DFT results

Formula, Symmetry, Method, Result
orthorhombic Ni₂GeSi, Pmn2₁, "a learned potential, quasi-harmonic to first order, on a structure that the potential relaxed and DFT didn't", "mean linear thermal expansivity at 300 K calculated with a machine-learned force field (MLFF) 10.4 ×10⁻⁶ K⁻¹; Grüneisen parameter γ at 300 K (MLIP) 1.66; αV KT (300 K, ML potential) 4.91 MPa/K; MLIP-predicted coefficient of thermal expansion αa at 300 K -20.8 ×10⁻⁶ K⁻¹; linear thermal expansion coefficient along the b axis at 300 K from a machine-learned potential 28.2 ×10⁻⁶ K⁻¹; MLIP-predicted c-axis CTE at 300 K 23.8 ×10⁻⁶ K⁻¹"
SrZr4N5, C2/m, "a learned potential, quasi-harmonic to first order, on a structure that the potential relaxed and DFT didn't", "mean linear thermal expansivity at 300 K calculated with a machine-learned force field (MLFF) 7.3 ×10⁻⁶ K⁻¹; mean linear thermal expansion coefficient from 300 to 1000 K predicted by a machine-learning potential 8.4 ×10⁻⁶ K⁻¹; Grüneisen parameter γ at 300 K (MLIP) 1.78; αV KT (300 K, ML potential) 4.61 MPa/K"